{"compound": "niobium monocarbide (NbC)", "space_group": "No. 216", "system": "(110) facet, 8.6 Å thin film", "method": "PBE", "average nearest-neighbor distance [Å]": 2.041, "height difference between the highest and lowest nuclei in the film [Å]": 6.868, "closest atom–atom distance [Å]": 2.015}